Simulation summary

[HSE06-D3(BJ)//r2SCAN+rVV10] hydroxylated α-cristobalite SiO2(101) with 4.9 single silanols per nm², reaction Si-O-H* + HfCl4 → Si-O-HfCl3* + HCl (next cycle's ligand exchange; following O-H* + SiCl4 → O-SiCl3* + HCl and then O-SiCl3* + H2O → O-SiCl2(OH)* + HCl and then O-SiCl2(OH)* + H2O → O-SiCl(OH)2* + HCl and then O-SiCl(OH)2* + H2O → O-Si(OH)3* + HCl; the grafted Si is bonded to one O of the surface), 1.63 nm² supercell (remark: r2SCAN+rVV10 missed its lab check on barriers): activation barrier relative to the adsorbed state = 0.93 eV, ETS − E(separated reactants) = -0.60 eV, ΔE‡_rev (adsorbed products) = 0.34 eV, overall kinetic barrier for reaction and desorption (largest cumulative climb between any state and a later one) = 0.93 eV
[r2SCAN+rVV10] Si(100)-(2×1), with one I on each dimer atom, etch step (*Si)2(*SiI)SiI + I2(g) → (*Si)(*SiI)SiI2 + *SiI (I2 breaking the Si-Si back bond), 1.18 nm² cell (remark: this method missed its lab check on barriers; a higher saddle may lie on the way; a lower path may exist; includes the strain of a crowded layer): activation barrier relative to the adsorbed reactants = 2.97 eV, energy of the transition state with respect to the infinitely separated reactants = 2.65 eV, reverse barrier height (from an intermediate state) = 0.61 eV